First-principles data

According to MS-B86bl, AlGa2 intermetallic (Fd-3m, no. 227) has a DOS near EF (about ±0.2 eV) of 0.385 states/eV per atom.
According to HSE12s+SOC, Hf2TiTe6 (hafnium titanium telluride) (P-3m1, no. 164) (under biaxial strain of -1% in the (0001) plane) has a DOS near EF (about ±0.2 eV) of 0.229 states/eV per atom.
According to r2SCAN+D3(BJ), TaMoRu3Pt3 intermetallic (P-6m2, no. 187) has a DOS near EF (about ±0.2 eV) of 0.557 states/eV per atom.
At the vdW-DF-C09 level, SrPb2Bi (P4/mmm) (-1.6% biaxial strain in the (110) plane) shows a DOS near EF (about ±0.2 eV) of 0.568 states/eV per atom, an average vF of 6.207 10⁵ m/s, an energy difference ΔE with respect to the unstrained lattice of 3.870 meV per atom and a mean biaxial stress (tension positive) of -1.336 GPa.
At the BEEF-vdW level, VSe2 (vanadium selenide) (P6_3/mmc, no. 194) (constrained to the VS2 lattice) shows a DOS near EF (about ±0.2 eV) of 0.351 states/eV per atom, a spin polarization around the Fermi energy of 5.75 % and a maximum spin magnetic moment on a single atom of 0.849 μB.
At the MS1 level, TaC2 (tantalum carbide) (P6/mmm, no. 191) shows a DOS near EF (about ±0.2 eV) of 0.426 states/eV per atom and an average vF of 7.974 10⁵ m/s.
At the r2SCAN+SOC level, Ru3Zn intermetallic (I4/mmm, no. 139) shows a DOS near EF (about ±0.2 eV) of 1.039 states/eV per atom and an average vF of 3.921 10⁵ m/s.
At the TASK level, CeAu2Cd intermetallic (Fm-3m, no. 225) shows a DOS near EF (about ±0.2 eV) of 1.095 states/eV per atom, a spin polarization around the Fermi energy of 41.81 % and a maximum spin magnetic moment on a single atom of 0.921 μB.
According to r2SCAN+rVV10, Zr3NiO (zirconium nickel oxide) (Cmcm, no. 63) (+1.5% biaxial (010) strain at constant perpendicular cell length) has a DOS near EF (about ±0.2 eV) of 0.664 states/eV per atom, an energy difference ΔE with respect to the unstrained lattice of 8.567 meV per atom and a mean biaxial stress (tension positive) of 5.498 GPa.
According to HSE06, YSc3C2Se2 (P3m1) (on the lattice of YSc3C2S2) has a DOS near EF (about ±0.2 eV) of 0.029 states/eV per atom.
At the r2SCAN level, Ti2CdN (titanium cadmium nitride) (Cmcm, no. 63) (constrained to the Zr2CdN lattice) shows a DOS near EF (about ±0.2 eV) of 0.731 states/eV per atom.
According to HSE06, Ta2NbIr intermetallic (Ama2, no. 40) has a DOS near EF (about ±0.2 eV) of 0.259 states/eV per atom.